Calculated properties

[PBE0-D3(BJ)] gaseous ZnMe(NMe2): dipole moment = 0.43 D, HOMO energy = -5.56 eV, calculated HOMO-LUMO gap = 5.18 eV, zero-point energy = 305.9 kJ/mol, standard entropy at 298 K = 372 J/(mol K), harmonic wavenumber of the strongest infrared band = 2948 cm-1
[HSE06 on r²SCAN geometries] a-InGaZnO4 (cooling rate 3 K/ps), O atom (bonded to 3 In at 2.06 to 2.13 Å), non-defective cell, melt-quench realization 4 (remark: such values missed their lab check; a learned potential made the glass): quadrupole coupling C_Q of ¹⁷O = 4.13 MHz
[RPBE ΔSCF on r²SCAN+rVV10 geometries] clean (110) surface of NiAl, C atom (bonded to 2 H, C and S) of intact adsorbed EtSH, 1.08 nm⁻² coverage (remark: its lab check passed, but had no case like this): core-level C 1s binding energy (from the Fermi level, calibrated to one measured line) = 285.32 eV
[r²SCAN+rVV10//rev-vdW-DF2] reaction of adsorbed Al(CH3)3 with adsorbed Ti(CH3)Cl3 to give adsorbed Al(CH3)3Cl and adsorbed Ti(CH3)Cl2 on Al-terminated γ-TiAl(110) (remark: the same calculation in rev-vdW-DF2 missed its lab check; close to its periodic image, so may depend on the cell's size; only an estimate, as no saddle converged; the slab's lower magnetic state isn't used; further bonds break past the saddle): activation barrier from the separately adsorbed reactants = 1.35 eV
[RPBE] HF on Mo(110) bearing a (2×1) half layer of O at threefold sites, adsorbed without dissociation, 0.89/nm² (remark: not checked against measurements; at best metastable, as a reacted form is lower in r2SCAN+rVV10): adsorption energy (negative if bound) = -0.16 eV
[RPBE//r²SCAN+rVV10] (010) surface of α-MoO3 with 7.0 HF per nm² adsorbed on the clean surface, removal of one surface atom as H2O(g), in-plane supercell area: 1.29 nm2 (remark: not checked against measurements; a rebuilt layer, which a real surface needn't reach; an upper bound; the slab may be too thin): removal energy (at the easiest site found, with any ligands taken from the surface) = 0.38 eV
[PBEsol on r²SCAN geometries] aluminium nitride (AlN) (P6_3mc), primary N recoil, wurtzite-type, 192-atom supercell at 0 K, one trajectory, recoil atom 4-fold coordinated by Al, launched with 61.6 eV along [0.19 0.81 -1 0.17], 14° from head-on with a bonding partner, Al atom 1.8 Å along the launch line and 0.4 Å off it (remark: not checked against measurements): energy stored in the relaxed damage = 8.83 eV
[r²SCAN + defect scattering theory] moly disilicide (MoSi2) (I4/mmm), Mo-site Hf (remark: not checked against measurements; only the initial slope, as a whole at.% may add far less; may not be converged with the cell's size): residual resistivity in the dilute limit (averaged over directions) = 100 μΩ cm per at.%, residual resistivity in the dilute limit (along a) = 129 μΩ cm per at.%, residual resistivity in the dilute limit (along c) = 43.7 μΩ cm per at.%
[RPBE on rescaled r²SCAN geometries] dipalladium silicide (Pd2Si) (P-62m), free-standing (0001) slab, 0.55 nm thick,, 3 atomic layers, both surfaces Pd/Si-terminated and cleaved 1.75 Å above the next Pd/Si layer: density of states at the Fermi level = 0.801 states/(eV atom)
[r²SCAN] O_i defect in amorphous In-Zn oxide, cation ratio In:Zn = 1:3, at a site where it rests at charge 0 as a peroxide ion, with O bonded to Zn at 2.07 Å, In at 2.28 Å, In at 2.41 Å, and O bonded to Zn at 2.05 Å, Zn at 2.10 Å, In at 2.22 Å, Fermi level at the conduction band minimum, against ½O2 (remark: a learned potential made the glass; not checked against measurements, and a related check on crystals missed; one site in one model): formation energy (charge -2) = -0.39 eV
[PBEsol on r²SCAN geometries] SiC (P63mc), S on Si's site at the single Shockley stacking fault (4,2) on (0001), 6H polytype, Zhdanov numbers counted towards the Si face, charge 0 (remark: not checked against measurements; a lower structure may be missing): segregation energy (on the site nearest the fault plane, negative if bound) = -0.077 eV
[r²SCAN-D4//ωB97X-D3(BJ)] gaseous NiCpH, name: (cyclopentadienyl)hydridonickel (remark: not checked against measurements): vertical ionization energy = 8.15 eV, adiabatic ionization energy (the cation is rearranged) = 7.35 eV, anion vertical detachment energy = 1.44 eV
[r²SCAN] tetragonal (P42/nmc) phase of ZrO2 doped with Zn on 3.12% of cation sites, with 1.56% of the O sites vacant for charge compensation, on a (001) polar-phase template at 0% epitaxial strain, in its own energetically favored orientation, one Zr31ZnO63 quasirandom configuration (remark: not checked against measurements): shortest edge of the pseudocubic cell = 5.070 Å, middle edge of the pseudocubic cell = 5.094 Å, longest edge of the pseudocubic cell = 5.280 Å
[harmonic transition-state theory on r²SCAN+rVV10//rev-vdW-DF2] dissociation of adsorbed SiIOC(CH3)(CHC(CH3)(O)) into adsorbed SiOC(CH3)(CHC(CH3)(O)) and an adsorbed I atom on the Si-terminated (111) surface of NiSi2 (remark: the same calculation in rev-vdW-DF2 missed its lab check on barriers; close to its periodic image, so may depend on the cell's size): log10 of the forward rate constant in s⁻¹ (200 °C) = 9.0, log10 of the forward rate constant in s⁻¹ (300 °C) = 9.6, log10 of the forward rate constant in s⁻¹ (400 °C) = 10.0, log10 of the backward rate constant in s⁻¹ (300 °C, per site at unit coverages) = 9.4
[HSE06 on r²SCAN geometries] amorphous mixed oxide of indium, gallium and zinc in the atomic proportions 10:1:1, O atom (bonded to 3 In and 1 Zn; 3.94 Å from the defect) at interstitial H (charge +1; as a hydroxyl; nearest metals In at 2.5 Å, In at 2.7 Å, Zn at 2.7 Å, In at 2.9 Å and In at 3.1 Å) (remark: such values missed their lab check; a learned potential made the glass): quadrupole coupling C_Q of ¹⁷O = -2.56 MHz
[r²SCAN-D4//PBE0-D3(BJ)] gas-phase reaction SiF3(iPr-amd) → SiF3 + iPr-amd, iPr-amd: N,N'-diisopropylacetamidinato (remark: not checked against measurements): bond dissociation enthalpy at 298 K = 433.4 kJ/mol
[GGA-PBEsol] C54-titanium disilicide, Si-site In (remark: not checked against measurements): relaxation volume = 10.5 Å³, slope of the formation energy with tensile biaxial strain in the (001) plane = -155 meV/%, slope of the formation energy with tensile strain under uniaxial stress along [100] = -74 meV/%
[transition-state theory on r²SCAN+rVV10] methylated amorphous SiO2 (a model of SiOCH), with 2.8 Si-CH3 and 1.4 OH per nm², carrying the product of O-H* + Ru(C6H6)(chd) → O-Ru(C6H6)(chd·H)*, reaction Ru(C6H6)(chd·H)* + H2 → RuH(C6H6)* + chd·H2, 1.45 nm² cell, gas at 10 Pa (remark: not checked against measurements; a lower path may exist; an unconfirmed saddle; one patch of a glass that a learned potential made; the saddle may be that of another motion; the slab may have a lower form; with estimated vibrations): log10 of the prefactor of the reaction from the adsorbed state in s⁻¹ (250 °C) = 12.2, log10 of the rate constant of the reaction from the adsorbed state in s⁻¹ (250 °C) = -1.3
[transition-state theory with Eckart tunneling on PBE0-D3(BJ)//ωB97X-D3(BJ)] reaction RhH(CO)4(g) + Si2H6(g) → Rh(SiH3)(CO)4(g) + SiH4(g) (remark: not checked against measurements): log10 of the rate constant in cm³ molecule⁻¹ s⁻¹ (100 °C, high-pressure limit) = -40.2, log10 of the rate constant in cm³ molecule⁻¹ s⁻¹ (200 °C, high-pressure limit) = -34.8, log10 of the rate constant in cm³ molecule⁻¹ s⁻¹ (300 °C, high-pressure limit) = -31.2, log10 of the rate constant in cm³ molecule⁻¹ s⁻¹ (400 °C, high-pressure limit) = -28.7
[RPBE//rev-vdW-DF2] reaction CHC* → CH* + C* on Ru(0001) precovered with 3.9 CO per nm², periodic surface cell of 1.02 square nanometres (remark: not checked against measurements): reaction energy (each species adsorbed separately) = -0.12 eV
[LAK on r²SCAN geometries] amorphous mixed oxide of indium, gallium and zinc in the atomic proportions 1:3:2, O atom (bonded to 3 Ga; 3.56 Å from the defect) at an O vacancy holding one H (charge +1; as H on metal; the missing O was bonded to 1 In and 2 Ga; nearest metals Ga at 1.9 Å, Ga at 1.9 Å, In at 2.7 Å, Zn at 3.4 Å and In at 3.5 Å) (remark: such values missed their lab check; a learned potential made the glass): quadrupole coupling C_Q of ¹⁷O = 4.65 MHz
[r²SCAN+rVV10] (100)-oriented freestanding β-Ga2O3 (C2/m) film 6 cation layers thick, indexing cell 12.2 × 3.0 × 5.8 Å, biaxial strain: +2%, adsorbates: none (remark: not checked against measurements): surface energy (mean of both faces, relative to the equally strained crystal) = 0.97 J/m², energy relative to the bulk β (C2/m) phase without strain = 202.3 meV per cation, energy of the equally strained crystal that it was cut from relative to the bulk β (C2/m) phase without strain = 17.1 meV per cation, magnitude of the difference between its faces' vacuum levels = 0.00 eV
[r²SCAN + transition-state theory] an O vacancy in amorphous In-Ga-Zn oxide (In:Ga:Zn = 2:1:3), 162-atom sample no. 5 (remark: a learned potential made the glass; not checked against measurements): activation energy of the defect's diffusivity (charge +2, 100 to 400 °C) = 1.44 eV, log10 of the diffusivity's Arrhenius prefactor in cm²/s (charge +2, 100 to 400 °C) = -1.6
[binary-encounter-Bethe (BEB) theory on Hartree-Fock orbitals with an ωB97M-V threshold] gaseous TiF4(NMe3), name: tetrafluoro(trimethylamine)titanium (remark: not checked against measurements; Hartree-Fock's electronic state may differ from DFT's): electron-impact ionization rate coefficient (Maxwellian electrons, kT = 2 eV) = 9.2e-17 m³/s, electron-impact ionization rate coefficient (Maxwellian electrons, kT = 3 eV) = 1.1e-15 m³/s, electron-impact ionization rate coefficient (Maxwellian electrons, kT = 5 eV) = 1e-14 m³/s, electron-impact ionization rate coefficient (Maxwellian electrons, kT = 10 eV) = 7.3e-14 m³/s